Formula  Space group  System  Method  Remark  Result
(001)-oriented CaIr4Si2 surface  No. 136  film 5.7 angstroms in thickness  GGA-PBEsol  -  average DOS within approximately ±0.2 eV of the Fermi level 0.806 states/eV per atom
Ag6Cu5Al  Amm2  neutral Ag vacancy (next to 8 Ag, 2 Al and 2 Cu), 36-atom cell  GGA-PBEsol  -  average DOS within approximately ±0.4 eV of the Fermi level 0.320 states/eV per atom
Al6C3N2  No. 166  Ir replacing Al (IrAl) (next to 1 N), 1 in every 24 substituted  DFT-LDA  doubtful  M_tot per cell 0.252 μB; largest on-site spin moment 0.093 μB
YRh2Pt  No. 12  Al replacing Pt (AlPt) (site 1 of 2), 1 in every 9 substituted  HSE03  -  average DOS within approximately ±0.4 eV of the Fermi level 0.544 states/eV per atom